First-principles data

[WC] RuO2 [P4_2/mnm, #136], -0.75% (001) biaxial strain: density of states within about 0.2 eV of the Fermi level = 0.568 states/eV per atom